| formula | symmetry | case | theory | result |
|---|---|---|---|---|
| Sn$_{3}$InIr | No. 152 | - | PBE | density ρ 9.24 g/cm3; cohesive energy (E$_{coh}$) 4.00 eV per atom; electronic DOS g(E$_{F}$) 0.38 per eV per atom |
| B2O3 | P32 | - | HSE06 | net spin moment 0.0 μB per atom |
| AlFeMn$_{2}$ | No. 99 | - | r²SCAN | largest atom-resolved magnetic moment 3.44 μB; μ$_{0M}$ 0.00 T; Fermi-level spin polarization magnitude 0.0 %; FM stabilisation energy against the most favourable competing order -164 meV per magnetic atom |
| Pt$_{2}$CaCs$_{2}$ | No. 72 | - | PBE | density ρ 5.81 g/cm3; energy above the convex hull of competing phases 345 meV/atom; cohesive energy (E$_{coh}$) 3.10 eV per atom |
| Rb₂KAu₇ | R3m | - | r²SCAN | net spin moment 0.0 μB per atom |
| Ti4Sb2N | I4/mmm | - | r²SCAN | heat of formation -0.9 eV per atom |
| PbVOF5 | I4 | - | PBE | mean atomic volume 20 Å3/atom |
| LaPaSe4 | P2/m | - | HSE06 | calculated VBM–CBM gap 2.1 eV |
| Mn$_{3}$Br$_{2}$Cl$_{5}$ | No. 2 | - | r2SCAN+rVV10 | heat of formation -1.4 eV per atom |
| YAu2Al2 | C2/m | no spin | r²SCAN | density ρ 8.66 g/cm3; cohesive energy (E$_{coh}$) 4.27 eV per atom; electronic DOS g(E$_{F}$) 0.506 per eV per atom |
| AuNa$_{3}$Se$_{2}$ | No. 167 | - | HSEsol | calculated VBM–CBM gap 2.9 eV |
| Fe$_{4}$CoMgO$_{8}$ | No. 12 | - | DFT (HSE06) | bandgap of the HSE06 calculation used as input to G0W0 2.29 eV |
| Cs$_{2}$Te$_{3}$ | No. 36 | - | r²SCAN | density ρ 4.59 g/cm3; energy above the convex hull of competing phases -24 meV/atom |
| Mn4NiPt3 | P4/mmm | - | PBE | density ρ 12.86 g/cm3; energy above the convex hull of competing phases 6 meV/atom; cohesive energy (E$_{coh}$) 5.01 eV per atom; electronic DOS g(E$_{F}$) 0.13 per eV per atom |
| Pb$_{4}$TlCs$_{3}$ | No. 63 | - | DD-r2SCANH with spin-orbit coupling | excess of the smallest direct bandgap over the fundamental bandgap at the DD-r2SCANH level 0.07 eV |
| CoCs$_{2}$O$_{2}$ | No. 139 | - | r2SCAN+rVV10 | heat of formation -1.3 eV per atom |